Calculations on a free-standing (011) film of 8 cation layers cut from polar orthorhombic (Pca21) Hf0.5Zr0.5O2 (polar axis c, Hf and Zr in alternate planes, with 1 × (3 O replaced by 2 N) on each face per 37 Å² cell) with HSE06 on r2SCAN+rVV10 geometries (remark: this method missed its lab check; the k-mesh can miss a band edge) yield a bulk-referenced ionization potential of the positively polarized surface of 7.09 eV and an ionisation potential from the bulk valence band maximum at the negatively polarised face of 7.72 eV.